Computed values

* CdTe₀.₅S₀.₅ (No. 186), random mixed crystal: HSE06 calculated band gap with SOC 1.31 eV, calculated bowing constant of the band gap 1.64 eV, bowing parameter b (with SOC) 1.89 eV
* CsHoCdTe3 (Cmcm), Ho vacancy, in the growth that favours it most: r2SCAN+rVV10 with HSE06 band edges (remark: further charges may be stable) midgap formation energy 0.88 eV